Simulation summary

r²SCAN gives Mg substituting for Sr (4-fold site) in SrHfO3 [Cmcm] (1 in 8) a calculated largest gap near E_F of 4.681 eV and a calculated gap between the highest occupied and lowest unoccupied levels of 4.681 eV. As measured, undoped SrHfO3 (cubic perovskite, Pm-3m) has a band gap of 6.1 eV.
HSE gives a (001)-oriented Ag1 Al1 surface [P21/m, monoclinic] (slab thickness = 19.9 Å) (remark: doubtful: it includes the strain energy of another functional's geometry) an E_surf of 0.9 J/m².
GGA-PBEsol gives the (010) surface of CsSnF3 [Pnma] (4.5 Å film) a VBM depth below vacuum of 5.5 eV.
HSE predicts that a neutral P-on-N antisite (site 1 of 3) in In6N3PAs2 [Cm] (36-atom cell, from the pure elements) (remark: doubtful: it includes the strain energy of another functional's geometry) has a ΔE_f of -1.2 eV.
r²SCAN gives V_In^0 (site 2 of 5) in As5 In8 N3 [Pmm2, orthorhombic] (32-atom supercell, elemental reference states) a ΔE_f of 3.8 eV.
LDA gives a sheet of LiInI4O12 a conduction band minimum below the vacuum level of 4.0 eV.
HSE predicts that a (101)-oriented scheelite SrWO4 surface [I41/a, tetragonal] (slab thickness = 14.8 Å) has a calculated minimum direct band gap of 6.097 eV.
vdW-DF3-opt2 predicts that a (110)-oriented Al1 N1 Y3 surface [Cmcm, orthorhombic] (slab thickness = 13.6 Å) has a work function of 3.0 eV.
r²SCAN predicts that a (101)-oriented Ge2 Mo1 Zr2 surface [P4/mbm, tetragonal] (slab thickness = 9.9 Å) has a work function of 3.7 eV.
HSE gives Cr_In in chalcopyrite AgInSe2 (1 out of 8) a substitution energy of 1.1 eV.
GGA-PBEsol predicts that La1 O8 Pt2 Sc1 [P-1, triclinic] (remark: doubtful: the cell and its end members may not have kept one structure) has an energy of mixing ΔE_mix (reference states: LaPtO4 and ScPtO4, both in space group P-1) of 36.55 meV/atom.
HSE predicts that Cs_Ba in Ba2 La1 O6 Ta1 [R-3, rhombohedral] (12.5% Cs substitution) has a calculated largest gap near E_F of 4.901 eV, a calculated gap between the highest occupied and lowest unoccupied levels of 0.000 eV, a net spin magnetic moment per cell of 1 μ_B and a largest atomic spin magnetic moment of 0.083 μ_B.
r²SCAN gives a (001) film of MnSi2 (about 15 Å thick) a DOS within ~0.2 eV of E_F of 0.347 states/eV per atom, an electron spin polarization in an energy window around E_F of -32.29 % and a largest atomic spin magnetic moment of 2.409 μ_B.
GGA-PBEsol gives Fe12Al3Ga [Imm2] a calculated band gap of 0.0 eV.
r²SCAN gives a (11-20)-oriented Co2 Ni1 Pd2 surface [R3m, rhombohedral] (slab thickness = 3.9 Å) a DOS within ~0.2 eV of E_F of 0.834 states/eV per atom, an electron spin polarization in an energy window around E_F of -62.23 % and a largest atomic spin magnetic moment of 2.150 μ_B.
r²SCAN gives Rb_Ba (5-fold site) in Ba3 O6 W1 [C2/m, monoclinic] (1 out of 12) a lattice parameter a of 10.57 angstrom, a b of 6.125 angstrom, a c lattice constant of 6.328 angstrom, a mean distance between the dopant and its 5 nearest neighbours of 2.915 angstrom and a ΔV_atom/V_atom of 0.584 %.
HSE gives Ag1 In1 Mg2 S4 [Cm, monoclinic] a formation enthalpy of -1.0 eV/atom.
r²SCAN predicts that Sc4Ag2InAl [R-3m] has a calculated band gap of 0.0 eV.
MS-B86bl gives a (010)-oriented Ru1 V2 surface [Cmcm, orthorhombic] (slab thickness = 12.6 Å) (remark: doubtful: it includes the strain energy of another functional's geometry) an E_surf of 2.6 J/m².
GGA-PBEsol gives a (10-10)-oriented Mg2 Tl1 surface [P-62m, hexagonal] (slab thickness = 21.1 Å) a DOS within ~0.2 eV of E_F of 0.381 states/eV per atom.
GGA-PBEsol gives Co1 Cr1 P1 [Pnma, orthorhombic] a cell volume per atom of 11 Å³/atom.
GGA-PBEsol predicts that a (11-20)-oriented Au1 Co1 O2 surface [R-3m, rhombohedral] (slab thickness = 4.3 Å) has a largest atomic spin magnetic moment of 1.867 μ_B.
HSE predicts that S_O (site 3 of 4) in h-YInO3 (1 out of 18) has a substitution energy of 3.6 eV.
PET-MAD-S 1.6 (machine-learned potential) gives Ge substituting for Sb (site 1 of 4) in In3AlAs2Sb2 [Cm] (1 in 8) a substitution energy of 0.8 eV.